Computed values

[r²SCAN+rVV10 for the defects, against the other code's G0W0 band edges] KNH₂ (space group P2₁/m): Fermi-level limit for hole doping measured upward from the one-shot GW valence band top = 2.82 eV, n-type Fermi-level limit below the G₀W₀ conduction band edge = 0.28 eV
[r²SCAN for the defects, against the other code's G0W0 band edges] Li₂SiO₃ (space group Cmc2₁): Fermi-level limit for hole doping measured upward from the one-shot GW valence band top = 2.35 eV, n-type Fermi-level limit below the G₀W₀ conduction band edge = 1.44 eV
[r²SCAN for the defects, against the other code's G0W0 band edges] K₃Tl₃SnO₈ (space group R3̄m): Fermi-level limit for hole doping measured upward from the one-shot GW valence band top = 1.63 eV, n-type Fermi-level limit below the G₀W₀ conduction band edge = 0.31 eV
[r²SCAN+rVV10 for the defects, against the other code's G0W0 band edges] ZrNbO4F (space group P2221): Fermi-level limit for hole doping measured upward from the one-shot GW valence band top = 2.66 eV, n-type Fermi-level limit below the G₀W₀ conduction band edge = 1.50 eV
[r²SCAN for the defects, against the other code's G0W0 band edges] ZnBeO2 (space group I-42d): Fermi-level limit for hole doping measured upward from the one-shot GW valence band top = 1.12 eV, n-type Fermi-level limit below the G₀W₀ conduction band edge = 0.25 eV
[r²SCAN for the defects, against the other code's G0W0 band edges] ε-Bi₂O₃ (space group Pccn): Fermi-level limit for hole doping measured upward from the one-shot GW valence band top = 1.57 eV, n-type Fermi-level limit below the G₀W₀ conduction band edge = 0.46 eV
[r²SCAN+rVV10 for the defects, against the other code's G0W0 band edges] ZnMoTeO6 (space group P21212): Fermi-level limit for hole doping measured upward from the one-shot GW valence band top = 1.79 eV, n-type Fermi-level limit below the G₀W₀ conduction band edge = 0.94 eV
[r²SCAN for the defects, against the other code's G0W0 band edges] rock-salt SrO: Fermi-level limit for hole doping measured upward from the one-shot GW valence band top = 0.75 eV, n-type Fermi-level limit below the G₀W₀ conduction band edge = -0.09 eV
[r²SCAN for the defects, against the other code's G0W0 band edges] Ga₄SnO₈ (space group C2/m): Fermi-level limit for hole doping measured upward from the one-shot GW valence band top = 2.74 eV, n-type Fermi-level limit below the G₀W₀ conduction band edge = 0.31 eV
[r²SCAN for the defects, against the other code's G0W0 band edges] eulytine-type Bi₄Ge₃O₁₂: Fermi-level limit for hole doping measured upward from the one-shot GW valence band top = 1.65 eV, n-type Fermi-level limit below the G₀W₀ conduction band edge = 1.36 eV
[r²SCAN for the defects, against the other code's G0W0 band edges] In2Si2O7 (space group C2/m): Fermi-level limit for hole doping measured upward from the one-shot GW valence band top = 2.21 eV, n-type Fermi-level limit below the G₀W₀ conduction band edge = -0.52 eV
[r²SCAN for the defects, against the other code's G0W0 band edges] GaGeO₃ (space group P3̄1m): Fermi-level limit for hole doping measured upward from the one-shot GW valence band top = 3.01 eV, n-type Fermi-level limit below the G₀W₀ conduction band edge = 0.76 eV